Computed values

1. low-density amorphous InGaZnO₄ (5.53 g/cm³), Ga atom (bonded to 4 O at 1.81 to 1.86 Å) (the highest in coupling of 3 such), quenched structure 1, no defects: LAK on r²SCAN geometries (remark: such values missed their lab check; a learned potential made the glass) ⁷¹Ga quadrupole coupling constant (C_Q) 12.6 MHz
2. amorphous Ga₂O₃, Ga atom (bonded to 5 O at 1.85 to 2.23 Å), quenched structure 3, no defects: DFT (r2SCAN) (remark: such values missed their lab check; a learned potential made the glass) ⁷¹Ga quadrupole coupling constant (C_Q) -16.9 MHz, ηQ 0.52